Simulation summary

crystal, space group, system, method, result
cubic PtPN, P2_13, -, MS-PBEl, calculated E_gap 1.52 eV
tetragonal B2CSe, I-42d, -, PBEsol, formation energy per atom 0.04 eV atom⁻¹
infinite-layer CuSrO2, P4/mmm, "ε_biax = +1.6% in the (001) plane, all other strains zero", optPBE-vdW, lowest zone-center optical phonon frequency (negative if imaginary) 133.9 cm-1
RbCrS2, R3m, -, HSE06, lowest zone-center optical phonon frequency (negative if imaginary) 84.34 cm-1